Computed values

Task: estimate the B2GP-PLYP-D3(BJ)//ωB97X-D3(BJ) result for the gas-phase dissociative electron attachment e⁻ + Mo(MeCp)(CO)2(NO) → Mo(CO)2(NO)⁻ + MeCp (remark: not checked against measurements).
Answer: thermodynamic threshold (T = 0 K) 3.51 eV

Task: estimate the r²SCAN-D4//ωB97X-D3(BJ) result for fragmentation of a free SnH molecule into atomic tin and the H⁻ anion upon electron capture (remark: not checked against measurements; an atom's spin-orbit lowering may be too small).
Answer: thermodynamic threshold (T = 0 K) 1.85 eV

Q: What does B2GP-PLYP-D3(BJ)//ωB97X-D3(BJ) give for electron-impact dissociative attachment of Si$_2$HCl$_5$ gas forming SiCl$_3$SiHCl and Cl⁻ (parent molecule: pentachlorodisilane) (remark: not checked against measurements)?
A: The thermodynamic threshold (T = 0 K) is 1.02 eV.

Q: What does B2GP-PLYP-D3(BJ)//ωB97X-D3(BJ) give for the gas-phase dissociative ionization e⁻ + IrMe(CO)2 → Ir(CO)2⁺ + CH3 + 2 e⁻ (remark: not checked against measurements; a ground state's spin is unsure)?
A: The thermodynamic threshold (T = 0 K) is 10.91 eV.

Q: What does CCSD(T)//ωB97X-D3(BJ) give for the Ga(OH) + Cl⁺ + 2e⁻ channel in the electron ionization of gas-phase GaCl(OH) (remark: not checked against measurements)?
A: The thermodynamic threshold (T = 0 K) is 14.97 eV.

Q: What does r²SCAN-D4//ωB97X-D3(BJ) give for the reaction RuBr(CO)$_4$(g) + e⁻ → RuBr(CO)$_3$⁻(g) + CO(g) (remark: not checked against measurements)?
A: The thermodynamic threshold (T = 0 K) is -1.67 eV.

Q: What does PBE0-D3(BJ)//ωB97X-D3(BJ) give for the gas-phase dissociative ionization e⁻ + TiCl4(SMe2) → TiCl3(SMe2)⁺ + Cl + 2 e⁻ (remark: not checked against measurements)?
A: The thermodynamic threshold (T = 0 K) is 10.41 eV.

Task: estimate the B2GP-PLYP-D3(BJ)//ωB97X-D3(BJ) result for the dissociative attachment of a free electron to CHBrI$_2$ (gas phase, products CBrI$_2$⁻ and H) (remark: not checked against measurements).
Answer: thermodynamic threshold (T = 0 K) 1.48 eV

Task: estimate the ωB97M-V//ωB97X-D3(BJ) result for the gas-phase dissociative electron attachment e⁻ + Si(OH)3(OEt) → Si(OH)3⁻ + OEt (remark: not checked against measurements; a structure keeps a stray imaginary mode).
Answer: thermodynamic threshold (T = 0 K) 3.87 eV

Q: What does CCSD(T)//ωB97X-D3(BJ) give for the gas-phase dissociative electron attachment e⁻ + thiophene → C4H3S⁻ (SMILES [c]1ccsc1) + H (remark: not checked against measurements)?
A: The thermodynamic threshold (T = 0 K) is 3.32 eV.

Task: estimate the r²SCAN-D4//ωB97X-D3(BJ) result for electron-impact dissociative attachment of RhI$_2$ gas forming RhI and I⁻ (remark: not checked against measurements; a ground state's spin is unsure).
Answer: thermodynamic threshold (T = 0 K) -0.62 eV

Task: estimate the B2GP-PLYP-D3(BJ)//ωB97X-D3(BJ) result for the GaH(NH$_3$) + H⁺ + 2e⁻ channel in the electron ionization of gas-phase GaH$_2$(NH$_3$) (remark: not checked against measurements).
Answer: thermodynamic threshold (T = 0 K) 15.51 eV

Task: estimate the ωB97M-V//ωB97X-D3(BJ) result for electron-impact dissociative attachment of WClBr$_4$ gas forming WClBr$_3$ and Br⁻ (remark: not checked against measurements).
Answer: thermodynamic threshold (T = 0 K) -1.39 eV

Q: What does PBE0-D3(BJ)//ωB97X-D3(BJ) give for the gas-phase dissociative electron attachment e⁻ + IrMeF → IrMe⁻ + F (remark: not checked against measurements; a ground state's spin is unsure)?
A: The thermodynamic threshold (T = 0 K) is 2.96 eV.

Q: What does ωB97M-V//ωB97X-D3(BJ) give for the gas-phase ion-pair formation e⁻ + Si(OMe)3(StBu) → Si(OMe)3⁺ + StBu⁻ + e⁻ (remark: not checked against measurements)?
A: The thermodynamic threshold (T = 0 K) is 8.06 eV.

Q: What does r²SCAN-D4//ωB97X-D3(BJ) give for the gas-phase dissociative ionization e⁻ + ZnEt(iBu) → ZnEt⁺ + iBu + 2 e⁻ (remark: not checked against measurements)?
A: The thermodynamic threshold (T = 0 K) is 9.79 eV.

Task: estimate the r²SCAN-D4//ωB97X-D3(BJ) result for electron-impact dissociative attachment of SO$_2$F gas forming SO$_2$ and F⁻ (remark: not checked against measurements).
Answer: thermodynamic threshold (T = 0 K) -1.12 eV

Task: estimate the PBE0-D3(BJ)//ωB97X-D3(BJ) result for the RuOI + O⁺ + 2e⁻ channel in the electron ionization of gas-phase RuO$_2$I (remark: not checked against measurements; a ground state's spin is unsure).
Answer: thermodynamic threshold (T = 0 K) 18.59 eV

Q: What does PBE0-D3(BJ)//ωB97X-D3(BJ) give for the reaction RuH$_2$(CO)$_2$(g) + e⁻ → RuH$_2$(CO)⁻(g) + CO(g) (remark: not checked against measurements)?
A: The thermodynamic threshold (T = 0 K) is 0.80 eV.

Q: What does ωB97M-V//ωB97X-D3(BJ) give for the I⁻ + IrI2⁺ ion-pair channel of gas-phase IrI3 under electron impact (remark: not checked against measurements; a ground state's spin is unsure)?
A: The thermodynamic threshold (T = 0 K) is 7.42 eV.

Q: What does PBE0-D3(BJ)//ωB97X-D3(BJ) give for the gas-phase dissociative electron attachment e⁻ + HfCl3(acac) → HfCl2(acac)⁻ + Cl (acac: acetylacetonato) (remark: not checked against measurements; a ground state's spin is unsure)?
A: The thermodynamic threshold (T = 0 K) is 3.40 eV.

Q: What does CCSD(T)//ωB97X-D3(BJ) give for the gas-phase dissociative ionization e⁻ + AsHMe2 → AsHMe + CH3⁺ + 2 e⁻ (remark: not checked against measurements)?
A: The thermodynamic threshold (T = 0 K) is 12.49 eV.

Q: What does B2GP-PLYP-D3(BJ)//ωB97X-D3(BJ) give for the gas-phase dissociative electron attachment e⁻ + C2F5CH=CH2 → CH2CHCF2CF2 + F⁻ (parent molecule: 3,3,4,4,4-pentafluoro-1-butene) (remark: not checked against measurements)?
A: The thermodynamic threshold (T = 0 K) is 1.90 eV.

Task: estimate the ωB97M-V//ωB97X-D3(BJ) result for the reaction CF$_3$CH$_2$OCF$_2$CHF$_2$(g) + e⁻ → CHF$_2$CFOCH$_2$CF$_3$⁺(g) + F⁻(g) + e⁻ (parent molecule: 1,1,2,2-tetrafluoroethyl 2,2,2-trifluoroethyl ether) (remark: not checked against measurements).
Answer: thermodynamic threshold (T = 0 K) 9.42 eV

Q: What does r²SCAN-D4//ωB97X-D3(BJ) give for the gas-phase ion-pair formation e⁻ + MnBr(CO)5 → Mn(CO)5⁺ + Br⁻ + e⁻ (remark: not checked against measurements)?
A: The thermodynamic threshold (T = 0 K) is 7.24 eV.

Task: estimate the PBE0-D3(BJ)//ωB97X-D3(BJ) result for the gas-phase dissociative electron attachment e⁻ + GaMe(iPr) → Ga(iPr) + CH3⁻ (remark: not checked against measurements).
Answer: thermodynamic threshold (T = 0 K) 1.57 eV

Q: What does r²SCAN-D4//ωB97X-D3(BJ) give for the gas-phase dissociative ionization e⁻ + Sb(SiMe3)2 → Sb(SiMe3)⁺ (rearranged) + SiMe3 + 2 e⁻ (remark: not checked against measurements)?
A: The thermodynamic threshold (T = 0 K) is 9.98 eV.

Q: What does r²SCAN-D4//ωB97X-D3(BJ) give for the gas-phase dissociative ionization e⁻ + SiMe3(NHtBu) → SiMe3 + NHtBu⁺ (rearranged) + 2 e⁻ (remark: not checked against measurements)?
A: The thermodynamic threshold (T = 0 K) is 9.05 eV.

Task: estimate the ωB97M-V//ωB97X-D3(BJ) result for the gas-phase dissociative electron attachment e⁻ + Nb(NtBu)F2 → Nb(NtBu)F⁻ + F (remark: not checked against measurements; a ground state's spin is unsure).
Answer: thermodynamic threshold (T = 0 K) 5.25 eV

Task: estimate the r²SCAN-D4//ωB97X-D3(BJ) result for the gas-phase dissociative ionization e⁻ + Ge(OH)(Me-amd) → Ge(OH)⁺ + Me-amd + 2 e⁻ (Me-amd: N,N'-dimethylacetamidinato) (remark: not checked against measurements).
Answer: thermodynamic threshold (T = 0 K) 10.50 eV

Task: estimate the ωB97M-V//ωB97X-D3(BJ) result for electron-impact dissociative attachment of HfOBr$_2$ gas forming HfOBr and Br⁻ (remark: not checked against measurements).
Answer: thermodynamic threshold (T = 0 K) 1.10 eV

Task: estimate the PBE0-D3(BJ)//ωB97X-D3(BJ) result for the gas-phase dissociative electron attachment e⁻ + HfF4 → HfF3 + F⁻ (remark: not checked against measurements).
Answer: thermodynamic threshold (T = 0 K) 3.54 eV